First-principles data

tetragonal Cu4Hg8Ga3RhS16 (space group I-4, No. 82) / DFT-HSE06 / calculated band-gap energy 0.0 eV
alpha-hafnium oxide phosphate / DFT-HSE06 / calculated minimum direct band gap 6.97 eV